First-principles data

amorphous phase of In-Ga-Zn-O with 2:3:1 cation stoichiometry, Ga atom (bonded to 4 O; 3.88 Å from the defect) at an O vacancy holding one H (charge +1; as H on metal; the missing O was bonded to 2 In and 2 Ga; nearest metals Ga at 1.9 Å, Ga at 2.2 Å, In at 2.4 Å, In at 2.4 Å and Zn at 3.5 Å); DFT (r2SCAN) (remark: such values missed their lab check; a learned potential made the glass); gallium-71 quadrupolar coupling C_Q 14.9 MHz; electric-field-gradient (EFG) asymmetry η 0.82
amorphous phase of In-Ga-Zn-O with 3:2:1 cation stoichiometry, Ga atom (bonded to 4 O; 3.26 Å from the defect) at an O vacancy holding two H (charge 0; as two H on metals; the missing O was bonded to 2 In, 1 Ga and 1 Zn; nearest metals Zn at 1.7 Å, Ga at 2.0 Å, In at 2.8 Å, In at 2.8 Å and In at 3.2 Å); LAK on r²SCAN geometries (remark: such values missed their lab check; a learned potential made the glass; includes a lasting rearrangement of the glass); gallium-71 quadrupolar coupling C_Q -19.3 MHz
amorphous GaZnO_x (Ga/Zn = 2/1), Ga atom (bonded to 5 O; 3.87 Å from the defect) at an O vacancy with one H 3.0 Å away (charge -1; as H on metal; the missing O was bonded to 2 Ga and 2 Zn; the metals nearest to the vacant site are Ga at 1.1 Å, Ga at 1.7 Å, Zn at 2.5 Å, Ga at 3.2 Å and Zn at 3.4 Å); LAK on r²SCAN geometries (remark: such values missed their lab check; a learned potential made the glass; metals trap two of the electrons; includes a lasting rearrangement of the glass; the sign means little, as η is near 1); gallium-71 quadrupolar coupling C_Q 4.7 MHz
amorphous InGaO_x (In/Ga = 1/5), Ga atom (bonded to 4 O; 3.35 Å from the defect) at interstitial H (charge -1; as H on metal; nearest metals Ga at 1.5 Å, Ga at 2.7 Å, Ga at 2.9 Å, In at 3.2 Å and Ga at 3.3 Å); DFT (r2SCAN) (remark: such values missed their lab check; a learned potential made the glass; usually not the lowest form at this charge; includes a lasting rearrangement of the glass); gallium-71 quadrupolar coupling C_Q 33.7 MHz; electric-field-gradient (EFG) asymmetry η 0.30
amorphous InGaO_x (In/Ga = 1/1), Ga atom (bonded to 5 O; to 4 O without the defect; 3.61 Å from the defect) at interstitial H (charge -1; as H on metal; nearest metals Ga at 1.5 Å, Ga at 1.7 Å, Ga at 2.9 Å, In at 3.0 Å and In at 3.3 Å); HSE06 on r²SCAN geometries (remark: such values missed their lab check; a learned potential made the glass; usually not the lowest form at this charge; the sign means little, as η is near 1); gallium-71 quadrupolar coupling C_Q -14.8 MHz
amorphous GaZnO_x (Ga/Zn = 5/1), Ga atom (bonded to 4 O at 1.80 to 1.89 Å) (the 2nd highest in coupling of 3 such), defect-free, quenched sample 5; r²SCAN with semicore states (remark: such values missed their lab check; a learned potential made the glass; the sign means little, as η is near 1); gallium-71 quadrupolar coupling C_Q -19.3 MHz
amorphous phase of In-Ga-Zn-O with 1:4:1 cation stoichiometry, Ga atom (bonded to 4 O at 1.82 to 1.89 Å) (the lower in coupling of 2 such), defect-free, quenched sample 6; LAK on r²SCAN geometries (remark: such values missed their lab check; a learned potential made the glass); gallium-71 quadrupolar coupling C_Q -21.6 MHz
amorphous phase of In-Ga-Zn-O with 3:1:1 cation stoichiometry, Ga atom (bonded to 4 O; 2.91 Å from the defect) at an O vacancy holding one H (charge -1; as H on metal; the missing O was bonded to 2 In and 1 Ga; nearest metals In at 2.0 Å, Ga at 2.2 Å, In at 2.3 Å, In at 3.4 Å and Ga at 3.6 Å); DFT (r2SCAN) (remark: such values missed their lab check; a learned potential made the glass; metals trap two of the electrons, and in HSE06 such forms are almost never as stable as charge +1); gallium-71 quadrupolar coupling C_Q -14.4 MHz; electric-field-gradient (EFG) asymmetry η 0.54
amorphous phase of In-Ga-Zn-O with 1:1:4 cation stoichiometry, Ga atom (bonded to 4 O; 3.04 Å from the defect) at an O vacancy holding one H (charge +1; as H on metal; the missing O was bonded to 2 In and 2 Zn; nearest metals In at 1.9 Å, Zn at 2.0 Å, Zn at 2.2 Å, In at 3.0 Å and Ga at 3.0 Å); HSE06 on r²SCAN geometries (remark: such values missed their lab check; a learned potential made the glass); gallium-71 quadrupolar coupling C_Q 16.9 MHz
amorphous phase of In-Ga-Zn-O with 1:2:1 cation stoichiometry, Ga atom (bonded to 4 O; 3.55 Å from the defect) at interstitial H (charge -1; as a hydroxyl; nearest metals Ga at 2.4 Å, Zn at 2.6 Å, In at 3.0 Å, Ga at 3.1 Å and Ga at 3.5 Å); HSE06 on r²SCAN geometries (remark: such values missed their lab check; a learned potential made the glass; it may ionize in a larger cell; metals trap two of the electrons, and in HSE06 such forms are almost never as stable as charge +1; the sign means little, as η is near 1); gallium-71 quadrupolar coupling C_Q 12.2 MHz
a-Ga2O3, Ga atom (bonded to 4 O; 3.60 Å from the defect) at interstitial H (charge +1; as a hydroxyl; nearest metals Ga at 2.4 Å, Ga at 2.5 Å, Ga at 2.5 Å, Ga at 2.6 Å and Ga at 3.0 Å); DFT (r2SCAN) (remark: such values missed their lab check; a learned potential made the glass); gallium-71 quadrupolar coupling C_Q -7.8 MHz; electric-field-gradient (EFG) asymmetry η 0.43
amorphous Ga-Zn oxide (Ga:Zn = 1:2), Ga atom (bonded to 4 O; 3.19 Å from the defect) at an O vacancy (charge +2; the missing O was bonded to 3 Zn; nearest metals Zn at 1.8 Å, Zn at 1.9 Å, Ga at 3.0 Å, Ga at 3.1 Å and Ga at 3.2 Å); DFT (r2SCAN) (remark: such values missed their lab check; a learned potential made the glass; includes a lasting rearrangement of the glass; the sign means little, as η is near 1); gallium-71 quadrupolar coupling C_Q -16.5 MHz; electric-field-gradient (EFG) asymmetry η 0.99
amorphous InGaO_x (In/Ga = 3/1), Ga atom (bonded to 4 O; 2.73 Å from the defect) at interstitial H (charge -1; as a hydroxyl; nearest metals Ga at 2.7 Å, Ga at 2.7 Å, In at 2.8 Å, In at 2.8 Å and Ga at 3.2 Å); LAK on r²SCAN geometries (remark: such values missed their lab check; a learned potential made the glass; metals trap two of the electrons, and in HSE06 such forms are almost never as stable as charge +1; includes a lasting rearrangement of the glass); gallium-71 quadrupolar coupling C_Q -12.5 MHz
amorphous GaZnO_x (Ga/Zn = 1/5), Ga atom (bonded to 4 O; 3.68 Å from the defect) at an O vacancy holding one H (charge -1; as H on metal; the missing O was bonded to 1 Ga and 3 Zn; nearest metals Ga at 1.6 Å, Zn at 1.8 Å, Zn at 2.1 Å, Zn at 2.7 Å and Ga at 3.2 Å); HSE06 on r²SCAN geometries (remark: such values missed their lab check; a learned potential made the glass; metals trap two of the electrons, and in HSE06 such forms are almost never as stable as charge +1); gallium-71 quadrupolar coupling C_Q -11.9 MHz
amorphous phase of In-Ga-Zn-O with 2:1:2 cation stoichiometry, Ga atom (bonded to 5 O; 3.99 Å from the defect) at an O vacancy holding one H (charge +1; as H on metal; the missing O was bonded to 1 In and 3 Zn; nearest metals Zn at 1.9 Å, Zn at 2.3 Å, Zn at 2.5 Å, In at 2.8 Å and Zn at 3.8 Å); DFT (r2SCAN) (remark: such values missed their lab check; a learned potential made the glass; the sign means little, as η is near 1); gallium-71 quadrupolar coupling C_Q 16.0 MHz; electric-field-gradient (EFG) asymmetry η 0.91
amorphous phase of In-Ga-Zn-O with 1:3:2 cation stoichiometry, Ga atom (bonded to 4 O at 1.85 to 1.92 Å), defect-free, quenched sample 8; r²SCAN with semicore states (remark: such values missed their lab check; a learned potential made the glass); gallium-71 quadrupolar coupling C_Q -18.0 MHz
amorphous InGaO_x (In/Ga = 1/2), Ga atom (bonded to 5 O at 1.88 to 2.06 Å), defect-free, quenched sample 7; r²SCAN with semicore states (remark: such values missed their lab check; a learned potential made the glass); gallium-71 quadrupolar coupling C_Q 17.2 MHz
amorphous phase of In-Ga-Zn-O with 4:1:1 cation stoichiometry, Ga atom (bonded to 4 O; 3.73 Å from the defect) at an O vacancy holding one H (charge +1; as H on metal; the missing O was bonded to 2 In and 1 Ga; nearest metals Ga at 1.7 Å, In at 2.4 Å, In at 2.6 Å, In at 3.3 Å and In at 3.6 Å); HSE06 on r²SCAN geometries (remark: such values missed their lab check; a learned potential made the glass); gallium-71 quadrupolar coupling C_Q 11.4 MHz
amorphous phase of In-Ga-Zn-O with 1:1:2 cation stoichiometry, Ga atom (bonded to 4 O; 3.24 Å from the defect) at an O vacancy holding two H (charge 0; as two H on metals; the missing O was bonded to 1 Ga and 2 Zn; nearest metals Ga at 1.9 Å, Zn at 1.9 Å, Zn at 2.1 Å, Zn at 3.1 Å and Ga at 3.3 Å); HSE06 on r²SCAN geometries (remark: such values missed their lab check; a learned potential made the glass); gallium-71 quadrupolar coupling C_Q -7.2 MHz
amorphous InGaZnO4, Ga atom (bonded to 6 O; to 5 O without the defect; 3.49 Å from the defect) at an O vacancy with one H 3.5 Å away (charge -1; as H on metal; the missing O was bonded to 3 In and 1 Zn; the metals nearest to the vacant site are Zn at 1.5 Å, Zn at 1.7 Å, Zn at 1.8 Å, Zn at 2.4 Å and Zn at 3.2 Å); LAK on r²SCAN geometries (remark: such values missed their lab check; a learned potential made the glass; metals trap two of the electrons, and in HSE06 such forms are almost never as stable as charge +1; includes a lasting rearrangement of the glass); gallium-71 quadrupolar coupling C_Q 14.7 MHz
amorphous phase of In-Ga-Zn-O with 1:3:6 cation stoichiometry, Ga atom (bonded to 4 O at 1.84 to 1.89 Å), defect-free, quenched sample 7; LAK on r²SCAN geometries (remark: such values missed their lab check; a learned potential made the glass); gallium-71 quadrupolar coupling C_Q 16.7 MHz
amorphous In-Ga oxide (In:Ga = 2:1), Ga atom (bonded to 5 O at 1.84 to 2.03 Å), defect-free, quenched sample 3; LAK on r²SCAN geometries (remark: such values missed their lab check; a learned potential made the glass); gallium-71 quadrupolar coupling C_Q -16.7 MHz